Calculated properties

## greenockite (cadmium(II) sulfide), +1.5% shear strain between [0001] and [1-100]
DFT-PBEsol results
lowest zone-center optical phonon frequency (negative if imaginary): 43.60 cm-1
lattice thermal conductivity at 300 K, averaged over x, y and z: 12.88 W/m-K
phonon thermal conductivity κ_ph in the plane normal to c at 300 K: 12.73 W/m-K
κ_L along the c axis at 300 K: 13.19 W/m-K
average lattice thermal conductivity of the isotopically pure crystal at 300 K: 13.51 W/m-K
experiment: unstrained CdS (P63mc): thermal conductivity = 15.9 W/(m K) (287 K), thermal conductivity = 20 W/(m K) (along c, 300 K); unstrained CdS (greenockite, P63mc): thermal conductivity = 14 W/(m K) (in the basal plane)

## monoclinic BeCu2BrCl3 (Cm), -1.6% biaxial strain in the (010) plane
DFT (r2SCAN) results
lowest zone-center optical phonon frequency (negative if imaginary): 51.68 cm-1

## β-MoGe2 (I4/mmm), +4.5% shear strain between [001] and [100]
HSE12 results
lowest zone-center optical phonon frequency (negative if imaginary): 177.0 cm-1

## orthorhombic lanthanum aluminum oxide (LaAlO3) (Imma)
DFT (r2SCAN) results
lowest zone-center optical phonon frequency (negative if imaginary): 13.14 cm-1